First-principles data

With MS-B86bl, we obtain for Sn4SeS4 [I4/m, no. 87] (remark: doubtful: it includes the strain energy of another functional's geometry) a formation energy referenced to the I4/m phases of Sn4S5 and Sn4Se5 of -3.106 meV atom⁻¹.